First-principles data

scheelite-type BaWO4 (I41/a); r2SCAN meta-GGA; thermal expansion coefficient along the a axis at 300 K: 6.0 ppm/°C; αb (300 K): 6.0 ppm/°C; c-axis CTE at 300 K: 23.0 ppm/°C [observed: linear thermal expansion coefficient 4.43 10⁻⁶/K (scheelite, in the basal plane, 303 K, X-ray powder diffraction), linear thermal expansion coefficient 23 10⁻⁶/K (tetragonal, along c)]